DFT results

GaP [F-43m], γ-line for a rigid shift of 1/2[1-10] on the (111) plane, shuffle set, εxx = εyy = −2% with x and y in the slip plane
functional: r²SCAN
length of the slip vector, b: 3.778 angstrom

InP [F-43m], γ-line for a rigid shift of 1/6[11-2] on the (111) plane, slip between the narrowly spaced planes (glide set), biaxial in-plane strain of −2%
functional: r²SCAN
length of the slip vector, b: 2.363 angstrom